Computed values

the transition state of the gas-phase ligand exchange WH2Cp2 + SiCl4 → WHCp2Cl + SiHCl3, singlet path; ωB97X-D3(BJ); length of the W-H bond being cleaved 2.20 Å; Mayer bond order of the scissile tungsten–hydrogen bond 0.25; length of the Si-Cl bond being cleaved 2.35 Å; Mayer bond order of the scissile silicon–chlorine bond 0.66; incipient W–Cl bond distance 3.04 Å; MBO(W···Cl) for the bond being formed 0.40
rutile SnO$_{2}$ [P4$_{2}$/mnm], Mn at the Sn position, charge +1, spin 2, about C2v symmetry, nucleus: Mn with 6 O at 1.85 to 2.05 Å, part of the defect and with the most spin; r2SCAN on HSE06 geometries (remark: not checked against measurements); e²Qq/h (⁵⁵Mn) 2.17 MHz
AuAl$_{2}$ [Fm-3m], Ag at the Al position, Δμ$_{i}$ ≤ 0 and vacancy E$_{f}$ ≥ 0 as the only bounds on the rich limits, no limits from other compounds; DFT-r2SCAN (remark: not checked against measurements); Ag impurity formation energy in the Au-rich limit, referenced to bulk Ag 0.46 eV; Ag impurity formation energy in the Al-rich limit, referenced to bulk Ag 1.18 eV
hexagonal La2O3 [P-3m1], Hf on La's site next to interstitial O, charge +2, spin 1/2, about C1 symmetry, nucleus: La with 8 O at 2.34 to 3.14 Å, 4.88 Å from the atom with the most spin; PBEsol on HSE06 geometries (remark: the isotropic part lacks core polarization); isotropic hyperfine constant a$_{iso}$ of ¹³⁹La 7.64 MHz; anisotropic HF constant b of ¹³⁹La (defined by A∥ = a + 2b) 8.22 MHz
amorphous GaZnO_x (Ga/Zn = 1/2), Zn atom (bonded to 4 O; to 3 O without the defect; 2.59 Å from the defect) at an O vacancy with one H 2.1 Å away (charge +1; as H on metal; the missing O was bonded to 3 Ga; the metals nearest to the vacant site are Ga at 1.9 Å, Ga at 2.2 Å, Ga at 2.4 Å, Zn at 2.6 Å and Zn at 2.7 Å); LAK on r2SCAN geometries (remark: such values missed their lab check; a learned potential made the glass); C_Q(⁶⁷Zn) 35.4 MHz
ZrSiO4 [I41/amd], F on O's site next to a vacancy of Si, charge 0, spin 1/2, about Cs symmetry, nucleus: F with 2 Zr at 2.04 to 2.24 Å, part of the defect, 2.65 Å from the atom with the most spin; r2SCAN on HSE06 geometries (remark: in a test radical the isotropic part was over 25% off the all-electron value); ¹⁹F isotropic hfc constant -7.10 MHz; anisotropic ¹⁹F hyperfine constant b (A∥ = a + 2b) 1.85 MHz
clean bixbyite In$_{2}$O$_{3}$(111) surface, F atom (bonded to 3 In of the surface) of reacted ClF3 (split into ClF2 (on In and O) and F (on In)), surface concentration Γ = 0.56 nm⁻²; r2SCAN+rVV10 (remark: other products may be lower); shortest F–In_surf bond distance 2.26 Å; longest F–In bond length to the surface 2.34 Å; height above the topmost non-hydrogen atom of the adsorbate-free surface 0.1 Å
diamond cubic Si [Fd-3m], Te at a substitutional site adjacent to Zn at a substitutional site, charge +1, spin 1/2, about Cs symmetry, nucleus: Si with 4 Si at 2.35 to 2.36 Å, 3.79 Å from the atom with the most spin, mean of 2 alike; DD-PBE0 on HSE06 geometries (remark: probably depends on the cell's size); site spin magnetisation (Voronoi-cell integration) 0.018 electrons
Ru(C2H5)Cp(CO)2* → Ru(CH3CH)Cp(CO)2* + H* on Ru(0001) precovered with 3.1 C$_{2}$H$_{5}$ per nm², surface cell area 1.59 nm²; harmonic transition-state theory on optB88-vdW//rev-vdW-DF2 (remark: the same calculation in rev-vdW-DF2 missed its lab check on clean surfaces' barriers; the barrier may be too high, as the path starts above the reactants' lowest state; any barrier to entering the layer is left out; may be too fast, as any rise to the separated fragments isn't counted); log10 γ (reaction probability per gas-phase collision with the surface, no blocking by the layer, 300 °C) 0.0
HBr adsorbed on bare Cu(110), coverage 0.93 per nm², reacted: split into Br (on Cu) and H (on Cu), 1 Br-H bond opened; RPBE (remark: the same calculation in r2SCAN+rVV10 missed its lab check); energy change on reactive adsorption of the gas-phase molecule (negative if exothermic) -1.34 eV
Cl-covered Ge(001)-2×1, reaction SiH2Cl2(g) + Cl* → H* + SiHCl3(g) (exchange with a surface group; the two bonds swap partners) at a surface Sn atom next to Ge, 2.56 nm² surface cell; rev-vdW-DF2//r2SCAN+rVV10 (remark: not checked against measurements); E$_{ads}$ of the unreacted molecule (negative = bound) -0.23 eV; overall reaction energy, from separated reactants to separated products -0.11 eV; reaction energy from separated reactants to adsorbed products, before desorption -0.40 eV; energy cost of desorbing the gaseous product from the surface 0.29 eV
4H-SiC [P6$_{3}$mc], Cl at the C position adjacent to Ga at the Si position, 4H polytype, charge +1, spin 1/2, on the hexagonal site of C and the hexagonal site of Si, about Cs symmetry, nucleus: Si with 4 C at 1.89 to 1.91 Å and 1 Si at 2.63 Å, 2.63 Å from the atom with the most spin; PBEsol on HSE06 geometries; site spin magnetisation (Voronoi-cell integration) 0.044 electrons